crystal	space group	case	method	remark	result	experiment
hexagonal Laves phase Be2Mo	-	-	DFT (LDA)	-	cell volume per atom 10.0 Å3/atom	-
chalcopyrite CdSnAs2	-	-	PET-OMat-S+D3(BJ) (machine-learned potential)	-	lattice thermal conductivity at 300 K, averaged over x, y and z 5.716 W/(m K); basal-plane (⊥ c) lattice thermal conductivity at T = 300 K 5.796 W/(m K); c-axis phonon thermal conductivity κph at T = 300 K 5.554 W/(m K); κl,avg (300 K, no isotope scattering) 5.802 W/(m K)	thermal conductivity = 4 W/(m K) (298 K), thermal conductivity = 4 W/(m K) (chalcopyrite, 300 K)
Ge3 Si1	R3m, #160	-3% (0001) biaxial strain	MACE-MPA-0 (machine-learned potential)	-	cell volume per atom 21.6 Å3/atom	-
Cu4 Hf1 Sc1	P4/mmm, #123	-	DFT-PBEsol	-	electron-phonon resistivity at 300 K 27.0 μΩ cm	-
Bi2 Ca1 O6 Sr1	R3, #146	(10-10) biaxial strain, ε∥ = -2.25%, ε⊥ = 0	DFT-r2SCAN	-	minimum optical phonon frequency ω_min at the Γ point (imaginary modes negative) 94.17 cm^-1; orientationally averaged electronic relative permittivity εr,∞ 4.603; directionally averaged long-wavelength refractive index 2.146	-
K2 Na2 O4 Sn1	C2/m, #12	-	DFT-HSE06	-	cell volume per atom 16.0 Å3/atom	-
As1 Pd1 Ti1	P-62m, #189	-	DFT-HSE06	-	calculated bandgap energy 0.00 eV	-
BaAu2PbTe4	I222	-	DFT-HSE06	without LO-TO splitting	highest optical phonon frequency at Γ 183 cm^-1	-
L21 MnNi2Al	-	-	r2SCAN+rVV10	-	calculated bandgap energy 0.00 eV	-
Pb3 S1 Te4 Zn2	Cm, #8	-	DFT (LDA)	-	direction-averaged hole mass mh (harmonic mean) 0.632 mₑ	-
Ru3 Ta2	Fmmm, #69	-	DFT-PBEsol	-	electronic density of states near the Fermi level (within about 0.4 eV) 0.689 states/eV per atom	-
C4 Si2 Ti1 W1	P3m1, #156	-	DFT-PBEsol	doubtful: the cell is unstable against strain in DFT	C11 373.9 GPa; C12 130.8 GPa; C13 125.5 GPa; C33 407.6 GPa; C44 -17.12 GPa	-
hexagonal WC	-	-1.5% (11-20) biaxial strain	OFR2	-	electronic density of states near the Fermi level (within about 0.2 eV) 0.147 states/eV per atom; E(ε) − E(0) 13.76 meV per atom; mean in-plane stress σ∥ (positive = tensile) -13.94 GPa	-
B1 Cd1 Cl2 O3 Rb1 Zn1	R3, #146	-	DFT-PBEsol	-	me* 0.52 mₑ	-
Hf1 S4 Sr2	Pbam, #55	-	PET-OMAD-S (machine-learned potential)	-	minimum optical phonon frequency ω_min at the Γ point (imaginary modes negative) 24.93 cm^-1	-
Sc2CuAl	P4/mmm	-	PET-OMat-S (machine-learned potential)	without LO-TO splitting	highest optical phonon frequency at Γ 274 cm^-1	-
Au1 C1 Ni1 Y2	P4/mmm, #123	-	r2SCAN+rVV10	-	ΔEf -0.66 eV/atom	-
Ra1 S1 Sr1 Te1	R3m, #160	+2% axial strain in the [0001] direction	r2SCAN+rVV10	-	cell volume per atom 36.5 Å3/atom	-
Ag1 Au1 Bi6 Sn4	P1, #1	-	DFT-r2SCAN	-	electronic density of states near the Fermi level (within about 0.4 eV) 0.206 states/eV per atom; highest Γ-point phonon frequency of the simulation cell 152.0 cm^-1; energy of mixing ΔE_mix (reference states: AgSn2Bi3 and AuSn2Bi3, both in space group Cc) 0.111 meV per atom	-
La4O4TeS	Cmmm	+0.8% biaxial strain in the (100) plane	B3PW91	-	calculated direct band gap 3.771 eV	-
Cu1 O1 Te1 Y1	P4/nmm, #129	5 GPa	PET-OMat-S (machine-learned potential)	-	cell volume per atom 17.7 Å3/atom	-
Sn3Pb3S2Se4	C2	+1% biaxial strain in the (010) plane, other dimensions held	DFT-PBEsol	without LO-TO splitting	highest optical phonon frequency at Γ 190 cm^-1	-
Co2 Ni3 Ti3	P-62m, #189	-	DFT-r2SCAN	-	ΔEf -0.26 eV/atom	-
CsNaCdTe2	I-4m2	-	DFT-PBEsol	-	ΔEf -0.80 eV/atom	-